DFT results

Task: estimate the HISS result for an O vacancy with added 2 F near the interface of amorphous HfO2 on amorphous SiO2 (5.5 Å into the amorphous HfO2 from interface 1) (remark: one site in one model; shallow levels aren't counted).
Answer: stable defect charge from VBM to CBM of amorphous HfO$_{2}$ 0.00 e